orthorhombic Ag<sub>3</sub>SiS<sub>4</sub> (Pmn2<sub>1</sub>, orthorhombic) by r2SCAN meta-GGA → maximum ρλ over the transport axes 68.5 ×10⁻¹⁶ Ω m²
monoclinic MnFeGa<sub>12</sub> intermetallic (Pm, monoclinic) by r2SCAN meta-GGA → avg. Bader vol. (Mn) 13.0 Å³, avg. Bader vol. (Fe) 13.2 Å³, avg. Bader vol. (Ga) 17.8 Å³